Computed values

When a shorted capacitor of polar (Pca21) Hf0.5Zr0.5O2 (001) between W(110) electrodes (8 cation planes thick, ordered alloy, bcc W strained to fit the film, abrupt single-domain model, polarization counted from cubic fluorite, with Mg in place of all the outermost cations and 1 O removed for each outermost cation at its top interface, at the bottom electrode) is calculated with RPBE on r2SCAN+rVV10 geometries (remark: the same calculation in r2SCAN+rVV10 missed its lab check; includes any change in the interface's bonding), the ferroelectric modulation of the electron barrier height (polarisation away from minus towards the electrode) is -0.30 eV.
When the reaction SiH3* → SiH3(g) (desorption of a radical) at a surface C atom on otherwise H-terminated diamond (110) surface (C-H at a neighbouring site, 1.07 nm² periodic surface cell) is calculated with r2SCAN+rVV10, the length of the C-Si bond before it breaks is 1.96 Å.